Calculated properties

[r2SCAN meta-GGA] paulmooreite (Pb2As2O5), (100) slab: ionization energy = 5.8 eV
[HSE06, as a correction to r2SCAN+rVV10] Lu3AlO6 (R-3), (21-34) slab (remark: about 0.3 eV less on a face of like energy): ionisation energy by HSE06 = 6.34 eV, electron affinity by HSE06 at the most stable face = 0.21 eV
[HSE06 hybrid DFT] Ba3SeO6 (C2/m): theoretical band gap = 4.6 eV
[r2SCAN meta-GGA] LaPt8 (I4/mmm): shear modulus = 53 GPa, Young's modulus = 147 GPa
[r2SCAN meta-GGA] CaFeSi (Pm), without spin polarization: density = 3.71 g/cm³, cohesive energy = 4.01 eV/atom, states at Fermi level = 0.568 per eV per atom
[r2SCAN meta-GGA] perovskite YGaO3 (Pnma): electronic permittivity by r2SCAN = 4.19
[r2SCAN+rVV10] wurtz-stannite AgCd2GaS4: shear modulus = 18 GPa, Young's modulus = 48 GPa
[r2SCAN meta-GGA] Ba2Pt3 (R-3m): volume = 25 Å³ per atom
[HSE06 hybrid DFT] Rb2ZnSnTe4 (I-42m): energy of the cheapest swap of two unlike atoms = 0.69 eV
[r2SCAN+rVV10] MgCd4Se5 (I-4): density = 5.17 g/cm³, energy above competing phases = 6 meV/atom, cohesive energy = 2.93 eV/atom
[r2SCAN+rVV10] CrVO4-type thallic phosphate: bulk modulus = 77 GPa
[r2SCAN+rVV10] LaScGa (P4/nmm): largest atomic moment = 0.30 μB, magnetisation = 0.15 T, size of the spin polarisation at Fermi level = 66 %, lead of parallel spins over the best other order = 32 meV per magnetic atom